Calculated properties

Cs₄NiP₂S₈ [P1̄, triclinic] | r²SCAN+rVV10 | electron effective mass at 3° from [101̄] 1.7 m_0 | electron effective mass at 21° from [101] 23 m_0
Mg₂GaO₂(BO₃) [Pbam, orthorhombic] | DFT-r2SCAN | conduction-band density-of-states effective mass 0.40 m_0 | effective DOS Nc (T = 300 K) 6.4e+18 cm⁻³ | energy separation to the next conduction band 1.00 eV | effective hole mass 3.8 m_0 | mdh* 6.5 m_0 | Nv at 300 K 4.1e+20 cm⁻³
NiTa₂F₁₂ [P1̄, triclinic] | DFT-HSE06 | calculated lowest direct bandgap 6.38 eV | calculated Eg (with SOC) 6.32 eV
Zr₃Ti₂Au₃ [P6₃/mcm, hexagonal] | DFT-r2SCAN | average volume of zirconium atoms by Bader partitioning 17.0 Å³ | average volume of titanium atoms by Bader partitioning 11.4 Å³ | average volume of gold atoms by Bader partitioning 26.7 Å³